| formula | symmetry | system | theory | remark | top optical phonon [cm-1] |
|---|---|---|---|---|---|
| TaNiSi | F-43m | +2% biaxial strain in the (001) plane, other dimensions held | HSE06 | without LO-TO splitting | 300 |
| NbNi₂TiZn₂ | P3̄m1 | at 20 GPa | r2SCAN | without LO-TO splitting | 364 |